* amorphous SiO2 surface with OH at an areal density of 4.1 nm⁻², surface O atom (bonded to Si, and to C of the adsorbate; 2.2 Å below the adsorbate-free surface's top heavy atom) beside reacted C2H4 (inserted into a surface Si-O bond), coverage = 0.69/nm2: r2SCAN on r2SCAN+rVV10 geometries (remark: one small patch, and a learned potential made the glass; the surface is metastable, as it has a lower form; other products may be lower) Bader effective charge of oxygen in the ground state -1.39 e, final-state partial charge on O from Bader analysis, including the charge of the core hole -0.78 e